Calculated properties

## ErMn12 in I-4m2
DFT (r2SCAN) results
single-crystal elastic constant C11: 177 GPa
single-crystal elastic constant C12: -1.3 GPa
single-crystal elastic constant C13: 30.7 GPa
single-crystal elastic constant C33: 135 GPa
single-crystal elastic constant C44: 66.9 GPa
single-crystal elastic constant C66: 43.0 GPa

## Sc4Ni3Pt2 in No. 12
DFT (r2SCAN) results
L* (CIELAB colour): 74
CIELAB a* (+ red, − green): 1
yellowness (b*): 0.00
chroma (C*ab): 1

## Sc3Cu2Zn9 in No. 71
DFT (r2SCAN) results
N(EF): 0.49 per eV per atom

## C16H12O10 in No. 2
r2SCAN+rVV10 results
enthalpy of formation: -0.56 eV per atom

## GaPSe3S in P1
r2SCAN+rVV10 results
minimum phosphorus–sulfur bond distance d_min: 2.05 Å
minimum phosphorus–selenium bond distance d_min: 2.21 Å
minimum gallium–sulfur bond distance d_min: 2.31 Å

## NaAcI4 in No. 12
r2SCAN+rVV10 results
sodium electric field gradient (Vzz): 0.33 ×10²¹ V/m²
(Vxx − Vyy)/Vzz at the Na site: 0.64
absolute value of eQV_zz/h at the sodium nucleus: 0.832 MHz
highest NQR transition frequency for Na: 0.443 MHz
actinium electric field gradient (Vzz): -16.0 ×10²¹ V/m²
(Vxx − Vyy)/Vzz at the Ac site: 0.36

## SrCuTeF in No. 129
DFT (r2SCAN) results
me*: 0.35 m0

## YGa6Al in No. 123
DFT (r2SCAN) results
yttrium electric field gradient (Vzz): -0.81 ×10²¹ V/m²
(Vxx − Vyy)/Vzz at the Y site: 0.00
aluminum electric field gradient (Vzz): -1.63 ×10²¹ V/m²
(Vxx − Vyy)/Vzz at the Al site: 0.00
absolute value of eQV_zz/h at the aluminum nucleus: 5.76 MHz
highest NQR transition frequency for Al: 1.73 MHz

## Ba2InGa4Al3 in No. 115
DFT (r2SCAN) results
bulk modulus: 53 GPa

## Yb2O2Te in No. 164
DFT (r2SCAN) results
magnetic moment: 0.29 Bohr magnetons per atom

## CeCr(BO3)2 in No. 148
hybrid DFT (HSE06) results
computed band gap Eg: 3.64 eV

## EuUO3 in Pnma
r2SCAN+U results
uranium 5f occupation number per atom: 2.8
occupied U 5f band center relative to the valence band maximum: -1.99 eV
oxygen 2p occupation number per atom: 4.7
occupied O 2p band center relative to the valence band maximum: -5.14 eV

## K4Y3ThS8 in No. 166
r2SCAN+rVV10 results
unscreened plasma frequency: 1.99 eV
rms band velocity at the Fermi level: 3.64 ×10⁵ m/s
product of resistivity and mean free path: 45.7 ×10⁻¹⁶ Ω m²
minimum plasma frequency: 1.71 eV
largest intraband plasma frequency: 2.12 eV
ρλ product along the best axis: 41.7 ×10⁻¹⁶ Ω m²

## Ba2MgAg4Al3 in No. 115
DFT (r2SCAN) results
mean net atomic charge of Ba from Bader analysis: 1.23 e
mean net atomic charge of Mg from Bader analysis: 1.36 e
mean net atomic charge of Ag from Bader analysis: -1.42 e
mean net atomic charge of Al from Bader analysis: 0.62 e

## SrMg4Ag5 in No. 123
DFT (r2SCAN) results
single-crystal elastic constant C11: 61.3 GPa
single-crystal elastic constant C12: 56.7 GPa
single-crystal elastic constant C13: 49.3 GPa
single-crystal elastic constant C33: 91.2 GPa
single-crystal elastic constant C44: 30.6 GPa
single-crystal elastic constant C66: 47.1 GPa

## PtGa2Br8 in No. 12
r2SCAN+rVV10 results
enthalpy of formation: -0.73 eV per atom

## KYGeSe4 in No. 4
r2SCAN+rVV10 results
average Bader volume of K: 22.1 Å³
average Bader volume of Y: 15.6 Å³
average Bader volume of Ge: 14.6 Å³
average Bader volume of Se: 36.0 Å³

## Sr2PdZn3 in No. 25
DFT (r2SCAN) results
average volume per atom: 24.6 A^3/atom

## La4In3Ga in No. 25
DFT (r2SCAN) results
minimum indium–gallium bond distance d_min: 2.83 Å
dNN(In–In): 2.93 Å
minimum lanthanum–gallium bond distance d_min: 3.29 Å
minimum lanthanum–indium bond distance d_min: 3.36 Å

## MgRu2As2 in I4/mmm
DFT (r2SCAN) results
optical dielectric constant (real part, 633 nm): 11
dielectric loss factor ε″ at 633 nm wavelength: 11

## Ba4SnSbO in Cmcm
r2SCAN+rVV10 results
minimum barium–oxygen bond distance d_min: 2.65 Å
minimum barium–antimony bond distance d_min: 3.45 Å
minimum barium–tin bond distance d_min: 3.63 Å

## Li2Y2PaSe6 in No. 12
r2SCAN+rVV10 results
lithium electric field gradient (Vzz): 0.017 ×10²¹ V/m²
(Vxx − Vyy)/Vzz at the Li site: 0.04
absolute value of eQV_zz/h at the lithium nucleus: 0.016 MHz
highest NQR transition frequency for Li: 0.008 MHz
yttrium electric field gradient (Vzz): 1.95 ×10²¹ V/m²
(Vxx − Vyy)/Vzz at the Y site: 0.28

## Rh3PtZn4 in No. 123
DFT (r2SCAN) results
unscreened plasma frequency: 6.00 eV
rms band velocity at the Fermi level: 7.27 ×10⁵ m/s
product of resistivity and mean free path: 10.3 ×10⁻¹⁶ Ω m²
minimum plasma frequency: 4.87 eV
largest intraband plasma frequency: 6.49 eV
ρλ product along the best axis: 8.71 ×10⁻¹⁶ Ω m²

## YZrSi2 in No. 38
DFT (r2SCAN) results
dNN(Si–Si): 2.48 Å
minimum zirconium–silicon bond distance d_min: 2.82 Å
minimum yttrium–silicon bond distance d_min: 2.83 Å